formula, symmetry, system, theory, remark, result
In3SbP2, I-4m2, -1.5% biaxial strain in the (110) plane, r2SCAN, -, strain-induced change in total energy 3.398 meV/atom; average in-plane stress (σ_xx + σ_yy)/2 (tensile > 0) -1.285 GPa
trigonal Ga6N5P, P3m1, "+3% (0001) biaxial strain, out-of-plane dimension fixed", PET-MAD-S 1.6 (machine-learned potential), -, strain-induced change in total energy 24.79 meV/atom; average in-plane stress (σ_xx + σ_yy)/2 (tensile > 0) 9.832 GPa
CoNiAl2, P4/mmm, -2.4% biaxial strain in the (110) plane, EAM (force field), -, strain-induced change in total energy -8.947 meV/atom; average in-plane stress (σ_xx + σ_yy)/2 (tensile > 0) 5.461 GPa
SnGeTe2, Pmn21, "+1.6% biaxial strain in the (010) plane, other dimensions held", rVV10, -, strain-induced change in total energy 3.666 meV/atom; average in-plane stress (σ_xx + σ_yy)/2 (tensile > 0) 1.109 GPa
rhombohedral GdGa2AlO6, R3, uniaxial strain ε = -0.75% along [0001], MACE-MPA-0 (machine-learned potential), -, strain-induced change in total energy 0.378 meV/atom; uniaxial stress (tension positive) -1.523 GPa
SnCdSe2, -, "sheet, +3% uniaxial strain along a shortest lattice vector", MACE-MPA-0+D3(BJ) (machine-learned potential), -, strain-induced change in total energy 3.136 meV/atom; 2D uniaxial stress σ (positive in tension) 0.575 N/m
trigonal In3GaSe4, P3m1, +0.5% equibiaxial strain in (0001), rev-vdW-DF2, -, strain-induced change in total energy 0.333 meV/atom; average in-plane stress (σ_xx + σ_yy)/2 (tensile > 0) 0.392 GPa
trigonal PtS2, P-3m1, uniaxial strain ε = +2% along [1-100], optB88-vdW, -, strain-induced change in total energy 3.692 meV/atom; uniaxial stress (tension positive) 3.203 GPa
cubic Na2TaNbO6, Fm-3m, uniaxial strain ε = -1% along [110], r2SCAN, -, strain-induced change in total energy 1.016 meV/atom; uniaxial stress (tension positive) -2.487 GPa
L10 AuCu, -, "+2% (001) biaxial strain, out-of-plane dimension fixed", PBE, "doubtful: the k-mesh, or the interpolation on it, may be too coarse", strain-induced change in total energy 10.34 meV/atom; average in-plane stress (σ_xx + σ_yy)/2 (tensile > 0) 5.322 GPa
tetragonal TaRu, -, -2% equibiaxial strain in (001), MACE-MPA-0 (machine-learned potential), -, strain-induced change in total energy 16.32 meV/atom; average in-plane stress (σ_xx + σ_yy)/2 (tensile > 0) -8.413 GPa
monoclinic GaAl3O6, Cm, -0.75% equibiaxial strain in (001), PBEsol, -, strain-induced change in total energy 1.356 meV/atom; average in-plane stress (σ_xx + σ_yy)/2 (tensile > 0) -2.800 GPa
orthorhombic WTi2VS8, Cmm2, +2.4% equibiaxial strain in (001), PET-MAD-S 1.6 (machine-learned potential), -, strain-induced change in total energy 11.99 meV/atom; average in-plane stress (σ_xx + σ_yy)/2 (tensile > 0) 4.127 GPa
rhombohedral Zn2STe, R3m, +1.6% equibiaxial strain in (0001), Stillinger-Weber (force field), -, strain-induced change in total energy 7.370 meV/atom; average in-plane stress (σ_xx + σ_yy)/2 (tensile > 0) 2.891 GPa
SnSSe, P-3m1, -1.6% biaxial strain in the (0001) plane, PET-OMat-S+D3(BJ) (machine-learned potential), -, strain-induced change in total energy 5.282 meV/atom; average in-plane stress (σ_xx + σ_yy)/2 (tensile > 0) -2.380 GPa
orthorhombic HfFe6Ga6, Immm, +3% equibiaxial strain in (001), PET-OMat-S (machine-learned potential), -, strain-induced change in total energy 18.95 meV/atom; average in-plane stress (σ_xx + σ_yy)/2 (tensile > 0) 6.947 GPa